Task: estimate the rev-vdW-DF2 result for ligand dissociation AlH(acac)* → acac* + AlH* on the (111) facet of Rh (acac: acetylacetonate) (remark: this method missed its lab check).
Answer: transition-state energy relative to the adsorbed reactant 1.68 eV

Q: What does r2SCAN+rVV10//rev-vdW-DF2 give for the loss of one N atom from adsorbed NHN to the Ru(10-15) surface, leaving NH* and N* (remark: the same calculation in rev-vdW-DF2 missed its lab check)?
A: The transition-state energy relative to the adsorbed reactant is 0.33 eV.

Q: What does RPBE//rev-vdW-DF2 give for the reaction H2* → 2 H* on Si-terminated tetragonal MoSi2(112) precovered with 16.9 Si per nm² (1.24 nm² cell) (remark: the surface itself rearranges; the layer rearranges into a lower form than its reference; the layer has a lower arrangement that the search missed; counts from the reactant's rearranged layer)?
A: The transition-state energy relative to the adsorbed reactant is 0.77 eV and the E_a,rev (from separately adsorbed products) is 2.00 eV.

Q: What does optB88-vdW//rev-vdW-DF2 give for CH3CHCH2_ads → CH2CHCH2_ads + H_ads on silicon-terminated NiSi2(111) (remark: the same calculation in rev-vdW-DF2 missed its lab check)?
A: The transition-state energy relative to the adsorbed reactant is 0.89 eV and the TS energy vs. gas-phase reactant is -0.21 eV.

Task: estimate the r2SCAN+rVV10//rev-vdW-DF2 result for the reaction Ta(CH3C(CH2)(CH3)N)* → Ta* + CH3C(CH2)(CH3)N* on Al-terminated Al3Ta(110) (remark: the same calculation in rev-vdW-DF2 missed its lab check; the surface itself rearranges).
Answer: transition-state energy relative to the adsorbed reactant 2.25 eV

Q: What does optB88-vdW//rev-vdW-DF2 give for the reaction cyclo[CCCHCHCH]* → CHCHCHCC* on Al-terminated RuAl(100) precovered with 5.6 Cl per nm² (1.07 nm² cell) (remark: the same calculation in rev-vdW-DF2 missed its lab check on clean surfaces' barriers; the layer rearranges into a higher form than its reference, and a lower one may exist; the search may have missed a lower arrangement of the layer)?
A: The transition-state energy relative to the adsorbed reactant is 1.66 eV.

Task: estimate the optB88-vdW//rev-vdW-DF2 result for splitting of chemisorbed CH3NH2 into adsorbed CH3NH and a hydrogen adatom on Al-terminated θ-CuAl2(001) (remark: the same calculation in rev-vdW-DF2 missed its lab check).
Answer: transition-state energy relative to the adsorbed reactant 0.89 eV and TS energy vs. gas-phase reactant -0.25 eV

Q: What does rev-vdW-DF2 give for the reaction MoCl5* → MoCl4* + Cl* on Mo(110) precovered with 10.7 NH per nm² (1.12 nm² cell) (remark: this method missed its lab check on clean surfaces' barriers; the layer rearranges into a higher form than its reference, and a lower one may exist; an adsorbed state may be short-lived; the barrier may be too high, as the path starts above the reactants' lowest state)?
A: The transition-state energy relative to the adsorbed reactant is 1.20 eV.

Q: What does optB88-vdW//rev-vdW-DF2 give for the reaction SiHCH2CHCH2* → CH2CHCH2* + SiH* on Si-terminated PtSi(011) (axes b < a < c) (remark: the same calculation in rev-vdW-DF2 missed its lab check; the saddle has no imaginary mode on a rigid slab)?
A: The transition-state energy relative to the adsorbed reactant is 0.58 eV.

Task: estimate the r2SCAN+rVV10//rev-vdW-DF2 result for the reaction CH2CCH* → CH2C* + CH* on Al/Sc-terminated Al3Sc(111) (remark: the same calculation in rev-vdW-DF2 missed its lab check).
Answer: transition-state energy relative to the adsorbed reactant 1.00 eV

Q: What does rev-vdW-DF2 give for CH3NH* → CH3N* + H* on Hf/N-terminated HfN(100) (remark: this method missed its lab check; the program warned about an electronic state)?
A: The transition-state energy relative to the adsorbed reactant is 1.62 eV.

Task: estimate the r2SCAN+rVV10//rev-vdW-DF2 result for Mo(NH2)Cl4* → MoCl4* + NH2* on the Mo/N-terminated β-Mo2N(001) surface (remark: the same calculation in rev-vdW-DF2 missed its lab check; may include the slab's own magnetism).
Answer: transition-state energy relative to the adsorbed reactant 1.12 eV

Q: What does RPBE//rev-vdW-DF2 give for the reaction Al(CH3CH(CH2)CH3)(CH3CH(CH3)O)* → Al(CH3CH(CH3)O)* + CH3CH(CH2)CH3* on Al-terminated γ-TiAl(110)?
A: The transition-state energy relative to the adsorbed reactant is 0.89 eV.

Task: estimate the RPBE//rev-vdW-DF2 result for the NH* → H* + N* step on Si-terminated RhSi(011), a MnP-type structure indexed with b < a < c.
Answer: transition-state energy relative to the adsorbed reactant 1.73 eV

Task: estimate the RPBE//rev-vdW-DF2 result for cyclo[CH(SiI)CHCHCHCH](ads) → cyclo[CH(Si)CHCHCHCH](ads) + I(ads) on the mixed Ru/Si-terminated (110) surface of CsCl-structured RuSi (remark: close to its periodic image, so may depend on the cell's size; the barrier may be far too high, as the path may not begin at the reactant's lowest pose; DFT didn't follow the whole path).
Answer: transition-state energy relative to the adsorbed reactant 0.72 eV

Task: estimate the RPBE//rev-vdW-DF2 result for Ti(CH3)Cl2(ads) → Ti(CH3)Cl(ads) + Cl(ads) on Si-terminated C54-phase TiSi2(111) (remark: a pose that displaces a surface atom is lower).
Answer: transition-state energy relative to the adsorbed reactant 0.18 eV

Q: What does rev-vdW-DF2 give for CH3CCHC* → CH2CCHC* + H* on Co/Si-terminated CoSi(100) (remark: this method missed its lab check)?
A: The transition-state energy relative to the adsorbed reactant is 0.79 eV.

Q: What does r2SCAN+rVV10//rev-vdW-DF2 give for SiF3CH3_ads → SiF2CH3_ads + F_ads on silicon-terminated Mo3Si(110) (remark: the same calculation in rev-vdW-DF2 missed its lab check)?
A: The transition-state energy relative to the adsorbed reactant is 0.96 eV and the TS energy vs. gas-phase reactant is 0.58 eV.

Task: estimate the RPBE//rev-vdW-DF2 result for CH3NH2* → CH3NH* + H* on Al/Co-terminated CoAl(110).
Answer: transition-state energy relative to the adsorbed reactant 1.07 eV and TS energy vs. gas-phase reactant 0.58 eV

Task: estimate the RPBE//rev-vdW-DF2 result for the reaction IrF* → Ir* + F* on Ir(111) precovered with 3.9 CO per nm² (1.03 nm² cell) (remark: the top lies below the separated reactants or products).
Answer: transition-state energy relative to the adsorbed reactant 1.45 eV, E_a,rev (from separately adsorbed products) -0.11 eV and E_TS(covered) − E_TS(clean), both relative to the gas phase 0.50 eV

Task: estimate the rev-vdW-DF2 result for CHNH_ads → CNH_ads + H_ads on silicon-terminated TaSi2(10-12) (remark: this method missed its lab check; the surface itself rearranges).
Answer: transition-state energy relative to the adsorbed reactant 1.14 eV

Q: What does optB88-vdW//rev-vdW-DF2 give for the step Al(acac)Cl2_ad → Al(acac)Cl_ad + Cl_ad on the Al/Ni-terminated NiAl(110) slab (acac: acetylacetonate) (remark: the same calculation in rev-vdW-DF2 missed its lab check)?
A: The transition-state energy relative to the adsorbed reactant is 0.01 eV and the TS energy vs. gas-phase reactant is -1.12 eV.

Task: estimate the rev-vdW-DF2 result for the reaction TiCp(NH)* → Ti(Cp)* + NH* on N/Ti-terminated TiN(100) (remark: this method missed its lab check; the saddle has no imaginary mode on a rigid slab).
Answer: transition-state energy relative to the adsorbed reactant 2.50 eV

Q: What does optB88-vdW//rev-vdW-DF2 give for the reaction SiH2CH3* → CH3* + SiH2* on Si-terminated tetragonal WSi2(112) (remark: the same calculation in rev-vdW-DF2 missed its lab check)?
A: The transition-state energy relative to the adsorbed reactant is 0.99 eV.